First-principles data

DFT (PBEsol) run on Sn2Pb3Ge5 [C2, No. 5] finished: density = 6.679 g/cm³, mean distance to the nearest neighbour = 2.679 Å, lattice constant a = 13.93 Å, lattice constant b = 6.245 Å, lattice constant c = 9.861 Å, β of the conventional cell = 134.9 °
DFT (PBE) run on Hf2TaSi9C12 [P31m, No. 157] finished: density = 5.528 g/cm³, mean distance to the nearest neighbour = 1.932 Å, lattice constant a = 5.505 Å, lattice constant c = 10.70 Å, mean distance from Ta to its 4 nearest neighbours = 2.055 Å, mean distance from Hf to its 4 nearest neighbours = 2.135 Å
DFT (PBE) run on Sn2Si2GeC3 [Cm, No. 8] finished: density = 5.157 g/cm³, mean distance to the nearest neighbour = 1.926 Å, lattice constant a = 13.30 Å, lattice constant b = 3.298 Å, lattice constant c = 6.354 Å, β of the conventional cell = 111.6 °
DFT (PBEsol) run on Sc3Al2GaN6 [C2/m, No. 12] finished: density = 4.702 g/cm³, mean distance to the nearest neighbour = 2.123 Å, lattice constant a = 9.701 Å, lattice constant b = 4.308 Å, lattice constant c = 6.119 Å, β of the conventional cell = 108.9 °
DFT (PBEsol) run on Li4CuAg3S4 [I-42m] finished: density = 4.569 g/cm³, mean distance to the nearest neighbour = 2.468 Å, lattice constant a = 5.805 Å, lattice constant c = 11.72 Å, mean distance from Cu to its 10 nearest neighbours = 2.722 Å, mean distance from Ag to its 10 nearest neighbours = 2.770 Å
DFT-LDA run on Ge2S3Se [R-3m, No. 166] finished: density = 4.589 g/cm³, mean distance to the nearest neighbour = 2.422 Å, lattice constant a = 6.963 Å, lattice constant c = 16.57 Å, mean distance from Ge to its 6 nearest neighbours = 2.432 Å
PBE+D3(BJ) run on Al2InGa9Se12 [P31m, No. 157] finished: density = 4.797 g/cm³, mean distance to the nearest neighbour = 2.468 Å, lattice constant a = 6.561 Å, lattice constant c = 16.19 Å, mean distance from In to its 4 nearest neighbours = 2.641 Å, mean distance from Al to its 4 nearest neighbours = 2.453 Å
DFT (PBEsol) run on RbBa3 [P63/mmc, No. 194] finished: density = 3.218 g/cm³, mean distance to the nearest neighbour = 4.379 Å, lattice constant a = 8.952 Å, lattice constant c = 7.396 Å, mean distance from Rb to its 12 nearest neighbours = 4.516 Å
r2SCAN meta-GGA run on TiTaNbAl9 [Cm, No. 8] finished: density = 4.989 g/cm³, mean distance to the nearest neighbour = 2.697 Å, lattice constant a = 13.80 Å, lattice constant b = 5.412 Å, lattice constant c = 5.061 Å, β of the conventional cell = 96.01 °
DFT (PBEsol) run on rock-salt nickelous oxide finished: density = 7.144 g/cm³, mean distance to the nearest neighbour = 2.055 Å, mean distance from Ni to its 6 nearest neighbours = 2.055 Å [observed: density = 6.67 g/cm³ (cubic, 298 K)]
DFT (PBEsol) run on K2La2Si3CO12 [Pm, No. 6] finished: density = 3.502 g/cm³, mean distance to the nearest neighbour = 1.711 Å, lattice constant a = 7.014 Å, lattice constant b = 6.199 Å, lattice constant c = 7.030 Å, β of the conventional cell = 91.50 °
DFT-LDA run on Pb4HfZr3S12 [Pm, No. 6] finished: density = 6.231 g/cm³, mean distance to the nearest neighbour = 2.548 Å, lattice constant a = 8.807 Å, lattice constant b = 3.708 Å, lattice constant c = 13.59 Å, β of the conventional cell = 90.07 °